Simulation summary

1. rhombohedral SrAsH in R3m, no. 160: r2SCAN-L electron effective mass m* 0.39 m_e
2. Ag2ZnSiSe2Te2 in C2: rMGGAC electron effective mass m* 0.18 m_e
3. orthorhombic CrFCl₂ in Immm, no. 71, under biaxial strain of +1% in the (001) plane: HSE06 (remark: doubtful: the k-points may have missed a band edge, or a crossing of bands) electron effective mass m* 1.13 m_e
4. rhombohedral Mg₂HfGeO₆ in R3, no. 146, uniaxial [0001] strain of +2.4%: WC electron effective mass m* 0.43 m_e
5. monoclinic Cs₃KAg₂As₂ in Pm, no. 6: r2SCAN electron effective mass m* 0.42 m_e
6. triclinic C₆H₈B₂O₄ in P1̄, no. 2, +2.4% (010) biaxial strain, out-of-plane dimension fixed: rVV10 electron effective mass m* 1.67 m_e
7. monoclinic Mo₄SSe₃Te₄ in Cm, no. 8: r2SCAN+rVV10 electron effective mass m* 0.63 m_e
8. rhombohedral Ba₂LaTaO₆ in R3̄, no. 148, uniaxial [11̄00] strain of -0.75%: PBEsol (remark: doubtful) electron effective mass m* 0.74 m_e
9. cubic NaBaHfNbO₆ in F4̄3m, no. 216: r2SCAN electron effective mass m* 0.53 m_e
10. MgSn2Zn3O6 in P4mm: r2SCAN+D3(BJ) electron effective mass m* 0.30 m_e
11. tetragonal germanium(IV) selenide in P4₁2₁2, no. 92: mBJ electron effective mass m* 0.68 m_e
12. Cd6BeS3Te4 in R3m: r2SCAN electron effective mass m* 0.13 m_e